1. UMn<sub>2</sub>Rb<sub>2</sub>S<sub>6</sub> in C2/m, no. 12: r²SCAN+rVV10 Mn NQCC (absolute value) 6.61 MHz, Mn NQR frequency ν<sub>NQR</sub> (highest line) 1.81 MHz
2. LaY2RhAl3Si2 in Amm2: r2SCAN imaginary part of the interband dielectric function at 0.5 eV 15, imaginary part of the interband dielectric function at 0.75 eV 13, imaginary part of the interband dielectric function at 1 eV 19, imaginary part of the interband dielectric function at 1.25 eV 20, imaginary part of the interband dielectric function at 1.5 eV 22, imaginary part of the interband dielectric function at 2 eV 21
3. AlNa<sub>3</sub>B<sub>4</sub>O<sub>9</sub> in P2<sub>1</sub>/m, no. 11: HSE06 calculated energy gap 6.77 eV
4. Ga<sub>5</sub>Ag<sub>6</sub>Ca<sub>3</sub> in Pmmn, no. 59: r2SCAN ω<sub>p</sub> 3.83 eV, rms Fermi velocity ⟨v_F²⟩^(1/2) 5.66 ×10⁵ m/s, ρ<sub>0</sub> × λ 20.0 ×10⁻¹⁶ Ω m², minimum plasma frequency 3.25 eV, Drude plasma energy (maximum over directions) 4.70 eV, ρ × λ (best axis) 13.7 ×10⁻¹⁶ Ω m²
5. Rh2GeSb in P21/m: r2SCAN elastic stiffness C46 6.2 GPa
6. In<sub>3</sub>Mg in Pm-3m, no. 221: r2SCAN imaginary part of the interband dielectric function at 3 eV 4.1, imaginary part of the interband dielectric function at 5 eV 0.95
7. scolecite (CaAl<sub>2</sub>Si<sub>3</sub>O<sub>10</sub>·3H<sub>2</sub>O): r²SCAN shifted to the HSE06 gap photon energy at which the direct absorption coefficient reaches 1 μm⁻¹ 7.55 eV, calculated offset of the absorption onset above the band gap 0.62 eV, photon energy at which the direct absorption coefficient reaches 10 μm⁻¹ 8.53 eV, direct contribution to the absorption coefficient at 589 nm 0.00 per μm, photovoltaic efficiency limit of a 0.5 μm film from direct optical transitions 0.0 %
8. orthorhombic zinc monoantimonide in Pbca, no. 61: r2SCAN mean atoms-in-molecules (AIM) charge on Zn 0.33 e, mean atoms-in-molecules (AIM) charge on Sb -0.33 e
9. C<sub>10</sub>H<sub>9</sub>Br<sub>4</sub>N<sub>3</sub>Pt in P2<sub>1</sub>/m, no. 11: r²SCAN+rVV10 calculated energy gap 1.26 eV
10. AgPtPdB in R3m, no. 160: r2SCAN number of electrons in occupied 4d states per Pd atom 9.2, mean energy of the filled palladium 4d states measured from the Fermi level -3.42 eV, number of electrons in occupied 5d states per Pt atom 8.9, mean energy of the filled platinum 5d states measured from the Fermi level -4.04 eV, number of electrons in occupied 4d states per Ag atom 9.9, mean energy of the filled silver 4d states measured from the Fermi level -4.26 eV
11. Nb<sub>2</sub>Fe<sub>2</sub>BaO<sub>9</sub> in Fmm2, no. 42: r²SCAN+U average volume per atom 14.3 Å^3/atom
12. ScSr<sub>2</sub>GeS<sub>5</sub> in Cmc2<sub>1</sub>, no. 36: r2SCAN EFG tensor eigenvalue V<sub>zz</sub> for Sc 2.52 ×10²¹ V/m², Sc quadrupolar asymmetry parameter η<sub>Q</sub> 0.96, Sc NQCC (absolute value) 13.4 MHz, Sc NQR frequency ν<sub>NQR</sub> (highest line) 2.59 MHz, EFG tensor eigenvalue V<sub>zz</sub> for Ge -8.27 ×10²¹ V/m², Ge quadrupolar asymmetry parameter η<sub>Q</sub> 0.79